Computed values

the reaction hfac* → CF2C(O)CHC(CF3)O* + F* on Al/Cu-terminated η2-CuAl(001) (axes b < c < a), hfac: hexafluoroacetylacetonate by rev-vdW-DF2 (remark: not checked against measurements) -> surface reaction energy ΔE, each adsorbate in its own cell -1.87 eV
Ru(101̄0) with its terrace covered by 1.1 F per nm², etch step *RuO3 + *F → RuO3F(g) (the Ru is an adatom, and takes F from the terrace), 0.92 nm² slab cell by r²SCAN+rVV10 (remark: its electronic state is in doubt; r2SCAN+rVV10's magnetism here may be an artefact; the initial surface has a lower form; the open-shell product is less sure) -> ΔE_ZPE for the reaction to the separated products 0.01 eV